Computed values

| Compound | Case | Functional | Remark | Energy of the initial state relative to the neutral dangling bond alone, H2 in the gas and a hole at the valence edge of Si0.5Ge0.5 [eV] | Energy of the transition state relative to the neutral dangling bond alone, H2 in the gas and a hole at the valence edge of Si0.5Ge0.5 [eV] | Energy of the final state relative to the neutral dangling bond alone, H2 in the gas and a hole at the valence edge of Si0.5Ge0.5 [eV] |
|---|---|---|---|---|---|---|
| Si dangling bond (backed by one Ge, one O and one Si) near the interface of HfO2/SiO2 on Si0.5Ge0.5(001) strained to Si | 0.7 Å into the Si0.5Ge0.5 from interface 1, the upper (001) face of Si0.5Ge0.5 against SiO2, total charge +1, reaction: Si-H + H on an anion → bare Si + H2 | DFT (r2SCAN) | one path at one site in one model; the same calculation in HSE06 missed its lab check | 0.38 | 0.57 | 0.29 |